Simulation summary

amorphous InGaZnO4 surface model (OH coverage = 6.9 nm⁻²), band of the O-H stretch of hydrogen-bonded OH bonded to two Zn (one mode per cell) at the reacting site before the step O-AlCl2* + H2O → O-AlCl(OH)* + HCl (earlier: AlCl3 monomer binds at O-H and loses Cl as HCl), 1.2 nm² cell / PBEsol (remark: one small patch, and a learned potential made the glass) / ⟨d⟩ of the stretching bonds 0.988 Å
amorphous SiO2 surface model (OH coverage = 4.1 nm⁻²), band of the O-H stretch of OH bonded to Hf (the lower in wavenumber of 2 such; one mode per cell) at the reacting site after the step O-H* + O-Hf(OH)3* → (O)2Hf(OH)2* + H2O (earlier: HfCl4 binds at O-H and loses Cl as HCl, then H2O replaces the grafted group's Cl with OH, releasing HCl (three times)), 1.5 nm² cell / r2SCAN+rVV10 (remark: one small patch, and a learned potential made the glass; the product may have lower forms) / ⟨d⟩ of the stretching bonds 0.961 Å / k∥ (Cartesian, interatomic, along the bond) 50.6 eV/Å²
bare Mo(110), band of the Si-C stretch of CH3 bonded to Si (one mode per cell) at the reacting site after the step SiMe3(NMe2) → SiMe3* + NMe2*, 1.1 nm² cell / PBEsol (remark: the product may have lower forms) / ⟨d⟩ of the stretching bonds 1.902 Å
pristine Ge(100) in the p(2×2) asymmetric-dimer structure, band of the antisymmetric C-H stretch of CH2 bonded to C and N (the lower in wavenumber of 2 such; one mode per cell) at the reacting site after the step Hf(NEtMe)4 → Hf(NEtMe)3* + NEtMe*, 1.3 nm² cell / PBEsol (remark: another conformer than in r2SCAN+rVV10; the product may have lower forms) / ⟨d⟩ of the stretching bonds 1.113 Å
Si(111), with one OH on each top Si atom, band of the O-H stretch of weakly hydrogen-bonded OH bonded to Si (one mode per cell) at the reacting site after the step O-H* + MoO2Cl2 → O-MoO2Cl* + HCl, 1.2 nm² cell / r2SCAN+rVV10 (remark: an idealized termination; the product may have lower forms) / ⟨d⟩ of the stretching bonds 0.965 Å / k∥ (Cartesian, interatomic, along the bond) 48.1 eV/Å² / dHB(H···O) 2.27 Å
adsorbate-free (0001) surface of the α polymorph of Al2O3, band of the symmetric C-H stretch of CH3 bonded to Si (2 modes per cell) at the reacting site after the step SiMe3Cl → SiMe3* + Cl*, 1.4 nm² cell / r2SCAN+rVV10 (remark: other bonds also changed, which the equation doesn't show; the product may have lower forms) / ⟨d⟩ of the stretching bonds 1.095 Å / k∥ (Cartesian, interatomic, along the bond) 30.0 eV/Å²
Si0.5Ge0.5(100) with every dimer's Si capped by OH and its Ge by H, the OH groups on alternate sides of the row, band of the Si-O stretch of OH bonded to Si (mixed with the bend of OH bonded to Si; motion of the slab's own bonds; the higher in wavenumber of 2 such; 3 modes per cell), 1.2 nm² cell / r2SCAN+rVV10 (remark: one random arrangement of the alloy) / ⟨d⟩ of the stretching bonds 1.660 Å / k∥ (Cartesian, interatomic, along the bond) 24.3 eV/Å² / band composition (share of the assigned motion) 45 %
NH2/NH-terminated β-Si3N4(0001) (6.0 NH2 nm⁻², 6.0 NH nm⁻²), band of the symmetric N-H stretch of weakly hydrogen-bonded NH2 bonded to Si (2 modes per cell) at the reacting site after the step Ru(dmbd)(CO)3 → Ru(dmbd)(CO)2* + CO (dmbd = 2,3-dimethylbutadiene), 1.5 nm² cell / PBEsol (remark: the product may have lower forms) / ⟨d⟩ of the stretching bonds 1.021 Å
clean Ir(111) surface, band of the antisymmetric C-H stretch of CH2 bonded to C and Zn (mixed with the antisymmetric C-H stretch of CH3 bonded to C; one mode per cell) at the reacting site after the step ZnEt2 → ZnEt* + Et*, 1.0 nm² cell / rev-vdW-DF2 (remark: the product may have lower forms) / ⟨d⟩ of the stretching bonds 1.103 Å
Ru(0001) with 0.25 ML of O in hcp hollows, (2×2), band of the symmetric Pt-C stretch of CH3 bonded to Pt (one mode per cell) at the reacting site after the step Pt(MeCp)Me3 → C9H15Pt* + H* (Pt(MeCp)Me3 dissociates at a C-H bond of the ring's methyl), 1.0 nm² cell / r2SCAN+rVV10 (remark: the product may have lower forms) / ⟨d⟩ of the stretching bonds 2.052 Å / k∥ (Cartesian, interatomic, along the bond) 10.5 eV/Å²
clean Rh(111) surface, band of the Mo-F stretch of F bonded to Mo and Rh (mixed with the skeletal bend at Rh bonded to F and 9 Rh; the lower in wavenumber of 2 such; one mode per cell) at the reacting site after the step MoF6 → MoF5* + F*, 1.0 nm² cell / PBEsol (remark: the product may have lower forms) / ⟨d⟩ of the stretching bonds 2.038 Å
hydroxylated monoclinic HfO2(-111) with terminal and bridging OH densities of 2.3 and 2.3 nm⁻² respectively, band of the antisymmetric Hf-O stretch of O bonded to two Hf (mixed with the bend of OH bonded to two Hf; one mode per cell) at the reacting site after the step O-H* + HfCp2Cl2 → O-Hf(C5H5)2Cl* + HCl, 1.3 nm² cell / PBEsol (remark: the product may have lower forms) / ⟨d⟩ of the stretching bonds 1.967 Å